crystal, system, functional, remark, N 1s chemical shift referenced to the nitrogen atom bonded to 3 H in the free NH3 molecule [eV]
α-cristobalite SiO2(101) surface with 4.9 single silanol groups per nm², "N atom (in H2HfI2N; bonded to 2 H and Hf; accepting an H bond from O) of the adsorbed product of the step O-HfI3* + NH3 → O-HfI2(NH2)* + HI (earlier: HfI4 binds at O-H and loses I as HI), coverage 0.61 × 10¹⁴ cm⁻²", HSE06 ΔSCF on r2SCAN+rVV10 geometries, not checked against measurements; the product may have lower forms, -1.63